First-principles data

With r²SCAN, we obtain for Pt15AgB16 (Cm) a mean atomic volume of 11.7 Å³/atom. With r²SCAN, we obtain for CaZn2Sb2 (P-3m1) a bulk modulus B0 of 50 GPa. With r²SCAN, we obtain for YMoN3(22-1) surface (C2/c) a surface energy of 1.31 J/m^2. With r²SCAN+rVV10, we obtain for Sr3Hf2O7 (Ccce) a density ρ of 7.02 g/cm^3, a decomposition energy (negative if stable) of 14 meV/atom and a cohesive energy of 6.85 eV per atom. Calculations on CaCu4P2 (P42/mnm) with r²SCAN yield a formation energy of -0.51 eV per atom. Calculations on Sr4Ti3Nb2O15(11-26) surface (R-3m) with r²SCAN (remark: perhaps lowered by a distortion) yield a surface energy of 1.27 J/m^2. Calculations on Cu16Fe7ScSn8Se32 (I-42m) with HSE06 yield a theoretical electronic band gap of 0.00 eV. Calculations on Tc3Fe9Co (P1) with r²SCAN yield a net magnetization of 0.00 Bohr magnetons per atom. With r²SCAN, we obtain for Co3Ru4(10-14) surface (R-3m) (remark: perhaps lowered by a distortion) a surface energy of 2.57 J/m^2. With r²SCAN, we obtain for Mg7In5 (P4/mmm) a formation energy of -0.12 eV per atom. Calculations on Ca3Ga3N5 (P-1) with r²SCAN yield a mean atomic volume of 13.8 Å³/atom. With r²SCAN, we obtain for La5RhGa2 (Pbam) a bulk modulus B0 of 47 GPa.